DFT results

## first intermediate of Ge-O bond rupture by H2O in Ge(OH)3-OGe(OH)3 (cluster representation of GeO2) in aqueous solution, 6 further explicit waters, in pure water, associative path; at this point: adduct
B3LYP-D4/C-PCM results
Ge–O(leaving group) distance: 1.805 angstrom

## second transition state in the aqueous cleavage of the Ge-O bond of GeH2(GeH3)-OH (a cluster model of germanium) by water, 3 further explicit waters, in pure water, associative path; at this point: Ge-O breaks and 2 H transfers
B3LYP-D4/C-PCM results
Ge–O(leaving group) distance: 2.251 angstrom
imaginary frequency magnitude: 410 1/cm

## second transition state in the aqueous cleavage of the Ge-O bond of Ge(OH)F2-OSiH3 (a cluster model of SiGe's oxide) by H2O2 (keeping its O-O bond), 3 further explicit waters, etchant at 1 mol/L, associative path; at this point: H transfer
B3LYP-D4/C-PCM results
Ge–O(leaving group) distance: 1.788 angstrom
imaginary frequency magnitude: 275 1/cm

## transition state 1 in the aqueous-phase Ge–O scission of the GeO2 model cluster Ge(OH)3-OGe(OH)3 by HF, 1 further explicit water, etchant at 1 mol/L, associative path; at this point: Ge-F forms and H transfer
B3LYP-D4/C-PCM results
Ge–O(leaving group) distance: 1.794 angstrom
imaginary frequency magnitude: 162 1/cm
interatomic distance r(Ge-F) for the developing bond: 2.287 angstrom
angle between the incoming and leaving groups at the reaction center: 81 deg

## intermediate that forms as HCl cleaves the Ge–O bond of an aqueous Ge(SiH3)3-OH cluster representing SiGe, 3 further explicit waters, etchant at 1 mol/L, its parts already together, associative path; at this point: adduct
B3LYP-D4/C-PCM results
Ge–O(leaving group) distance: 2.508 angstrom
Ge–Cl bond distance (new bond): 2.381 angstrom
angle subtended at the central atom by the added group and the leaving group: 177 deg

## second intermediate in the aqueous cleavage of the Ge-O bond of Ge(GeH3)(OH)2-OGeH3 (a cluster model of germanium's native oxide) by H2O2 (keeping its O-O bond), 3 further explicit waters, etchant at 1 mol/L, associative path; at this point: adduct
B3LYP-D4/C-PCM results
Ge–O(leaving group) distance: 2.139 angstrom

## fourth transition state in the aqueous cleavage of the Ge-O bond of Ge(OH)F2-OSiH3 (a cluster model of SiGe's oxide) by OH⁻, 3 further explicit waters, etchant at 1 mol/L, associative path; at this point: 2 H transfers
B3LYP-D4/C-PCM results
Ge–O(leaving group) distance: 1.992 angstrom
imaginary frequency magnitude: 581 1/cm

## intermediate in the aqueous cleavage of the Ge-O bond of Ge(OH)3-OSiH3 (a cluster model of SiGe's oxide) by OH⁻, 1 further explicit water, etchant at 1 mol/L, associative path; at this point: adduct
B3LYP-D4/C-PCM results
Ge–O(leaving group) distance: 1.932 angstrom